DFT results

Task: estimate the DFT-r2SCAN result for La4Cu2Sn5 (No. 12).
Answer: electrons per atom (filled shells, La 5d) 2.2, band centre from the Fermi level (filled shells, La 5d) -2.24 eV, electrons per atom (filled shells, La 4f) 0.1, band centre from the Fermi level (filled shells, La 4f) -1.57 eV, electrons per atom (filled shells, Cu 3d) 9.7 and band centre from the Fermi level (filled shells, Cu 3d) -3.37 eV